According to HSE, a Si dangling bond (backed by three Si, a centre of the Pb family) with added NH2 near the interface of SiO2 on Si0.75Ge0.25(110) pseudomorphic to Si (0.8 Å into the Si0.75Ge0.25 from interface 2) (remark: one site in one model; shallow levels aren't counted; a lower structure may be missing; its depth differs with its charge) has a charge state with the lowest formation energy at every Fermi level in the Si0.75Ge0.25 gap of 0.00 e.
According to HISS, P on Si's site with added H near the interface of HfO2/SiO2 on Si0.75Ge0.25(001) strained to Si (2.1 Å into the Si0.75Ge0.25 from interface 1, the upper (001) face of Si0.75Ge0.25 against SiO2) (remark: one site in one model; shallow levels aren't counted; includes a wider rearrangement of the stack) has a charge state with the lowest formation energy at every Fermi level in the Si0.75Ge0.25 gap of 0.00 e.
At the r²SCAN level, Ge on Si's site near the interface of pseudomorphic Si0.75Ge0.25 on Si(001) (2.0 Å into the Si from interface 1, at a site bonded to 4 Si) (remark: one site in one model; shallow levels aren't counted) shows a charge state with the lowest formation energy at every Fermi level in the Si0.75Ge0.25 gap of 0.00 e.